Na$_2$PtS$_2$ in Immm, (010) surface, d$_{slab}$ = 9.9 Å by rev-vdW-DF2 (remark: doubtful: it includes the strain energy of another functional's geometry) => surface energy 0.63 J/m2
Mn$_3$P in Cmcm, (001) surface, d$_{slab}$ = 8.6 Å by HSE06 (remark: not the ground state; doubtful: it includes the strain energy of another functional's geometry) => surface energy 0.44 J/m2